* intermetallic Ta₂V₃Cu [P6₃/mmc, #194]: r²SCAN ωp 2.89 eV, r.m.s. Fermi speed 2.51 ×10⁵ m/s, interconnect figure of merit ρλ 15.6 ×10⁻¹⁶ Ω m², minimum plasma frequency 2.80 eV, maximum plasma energy ħω_p 3.05 eV, resistivity × MFP along the best axis 14.2 ×10⁻¹⁶ Ω m²